Computed values

Formula & Symmetry & System & Method & Remark & Result \\
\hline
AgGaOS & P21/c & - & GAM & - & hole eff. mass (directional harmonic avg.) 1.262 m0; optical transition energy (median) 5.792 eV \\
SnGeSb & P-3m1 & - & PET-MAD-S 1.6 (machine-learned potential) & - & E_form 0.1 eV/atom \\
La6Sb3PSe2 & C2/m & - & DFT-HSE06 & - & D(E) averaged from about 0.4 eV below to about 0.4 eV above E_F 0.287 states/eV per atom \\
Rb2InBiBr6 & Fm-3m & - & evGW0@r²SCAN & - & absorption edge at α = 10 μm⁻¹ 2.419 eV; optical reflectivity at a wavelength of 589 nm 20.51 %; real refractive index (589 nm) 2.595; extinction coefficient κ (λ = 589 nm) 0.366; real refractive index (193 nm) 1.501; extinction coefficient κ (λ = 193 nm) 0.846 \\
Ti3Ga & I4/mmm & (001) biaxial strain, ε_∥ = +3%, ε_⊥ = 0 & DFT-r2SCAN & - & mean NN distance 2.840 angstrom; shortest Ti–X distance (X in the first shell) 2.840 angstrom; longest Ti–neighbour distance in the first coordination sphere 2.933 angstrom \\
Mg2BeCd3Te6 & P3m1 & - & PET-MAD-S 1.6 (machine-learned potential) & without LO-TO splitting & maximum zone-center phonon frequency (no LO-TO splitting) 461 cm⁻¹ \\
Cr3Au5 & Cmmm & -3% (001) biaxial strain & PBEsol+DMFT & not the ground state & long-time d-shell moment in the paramagnet (maximum over sites) 4.382 μB; maximum short-time (τ = 0) d-shell moment 4.459 μB \\
PdAgSn6 & R-3 & on the lattice of NiAgSn6 & DFT-HSE06 & - & calculated band gap 0.0 eV \\